First-principles data

orthorhombic Y2Cu3Ga [No. 69]
functional: r2SCAN meta-GGA
relative mass increase Δm/m_0 for the first Al uptake step: 6.8 %

rhombohedral La2H4Br [No. 166]
functional: r²SCAN+rVV10
relative mass increase Δm/m_0 for the first Al uptake step: 2.6 %

orthorhombic Ta2Ni2RuSi [No. 63]
functional: r2SCAN meta-GGA
relative mass increase Δm/m_0 for the first Al uptake step: 2.2 %

hexagonal Nb2PS [No. 187]
functional: r2SCAN meta-GGA
relative mass increase Δm/m_0 for the first Al uptake step: 2.2 %

orthorhombic TiTa2InB4 [No. 47]
functional: r2SCAN meta-GGA
relative mass increase Δm/m_0 for the first Al uptake step: 7.1 %